InGaZnO4:Ti (R3m, 11.1% substitution on the In site, [Ti] = 1.4×10²¹ cm⁻³), crystal with separate Ga and Zn layers, neutral dopants in a periodic supercell, undoped r2SCAN lattice parameters, without SOC by LAK on r2SCAN geometries (remark: not checked against measurements; its carriers are neither clearly free nor bound) → mean energy of the lowest majority-spin Ti d level in the conduction band (above the valence band edge) 2.78 eV, bottom of the lowest majority-spin Ti d level in the conduction band (above the valence band edge) 2.65 eV, top of the lowest majority-spin Ti d level in the conduction band (above the valence band edge) 2.93 eV, filling of the lowest majority-spin Ti d level in the conduction band 75 %, share on Ti of the lowest majority-spin Ti d level in the conduction band 78 %
InGaZnO4:Ti (R3m, 25% substitution on the In site, [Ti] = 3.1×10²¹ cm⁻³), crystal with separate Ga and Zn layers, neutral dopants in a periodic supercell, undoped r2SCAN lattice parameters, without SOC by r²SCAN (remark: not checked against measurements; dopant states pin the Fermi level, so the carrier count is an estimate) → mean energy of the lowest majority-spin Ti d level in the conduction band (above the valence band edge) 2.66 eV, bottom of the lowest majority-spin Ti d level in the conduction band (above the valence band edge) 2.30 eV, top of the lowest majority-spin Ti d level in the conduction band (above the valence band edge) 2.73 eV, filling of the lowest majority-spin Ti d level in the conduction band 80 %, share on Ti of the lowest majority-spin Ti d level in the conduction band 84 %
InGaZnO4:Ti (R3m, 25% substitution on the Zn site, [Ti] = 3.1×10²¹ cm⁻³), crystal with separate Ga and Zn layers, neutral dopants in a periodic supercell, undoped r2SCAN lattice parameters, without SOC by TASK on r2SCAN geometries (remark: not checked against measurements; dopant states pin the Fermi level, so the carrier count is an estimate; the valence band edge is ill-defined) → mean energy of the lowest majority-spin Ti d level in the conduction band (above the valence band edge) 4.17 eV, bottom of the lowest majority-spin Ti d level in the conduction band (above the valence band edge) 3.99 eV, top of the lowest majority-spin Ti d level in the conduction band (above the valence band edge) 4.42 eV, filling of the lowest majority-spin Ti d level in the conduction band 61 %, share on Ti of the lowest majority-spin Ti d level in the conduction band 83 %
β-Ga2O3 (C2/m) with substitutional Ti_Ga at a concentration of 3.2×10²¹ cm⁻³ (8.33% of Ga sites), charge-neutral periodic doping, site bonded to 6 oxygen atoms, cell fixed to the undoped r2SCAN lattice, no spin-orbit interaction by r²SCAN (remark: not checked against measurements; dopant states pin the Fermi level, so the carrier count is an estimate) → mean energy of the lowest majority-spin Ti d level in the conduction band (above the valence band edge) 3.41 eV, bottom of the lowest majority-spin Ti d level in the conduction band (above the valence band edge) 3.28 eV, top of the lowest majority-spin Ti d level in the conduction band (above the valence band edge) 3.48 eV, filling of the lowest majority-spin Ti d level in the conduction band 96 %, share on Ti of the lowest majority-spin Ti d level in the conduction band 88 %
β-Ga2O3 (C2/m) with substitutional Ti_Ga at a concentration of 1.6×10²¹ cm⁻³ (4.17% of Ga sites), periodic supercell, dopant charge state q = 0, site next to 6 O, undoped r2SCAN cell parameters, site point group m, SOC not included by LAK on r2SCAN geometries (remark: not checked against measurements; dopant states pin the Fermi level, so the carrier count is an estimate) → mean energy of the lowest majority-spin Ti d level in the conduction band (above the valence band edge) 3.49 eV, bottom of the lowest majority-spin Ti d level in the conduction band (above the valence band edge) 3.45 eV, top of the lowest majority-spin Ti d level in the conduction band (above the valence band edge) 3.51 eV, filling of the lowest majority-spin Ti d level in the conduction band 97 %, share on Ti of the lowest majority-spin Ti d level in the conduction band 88 %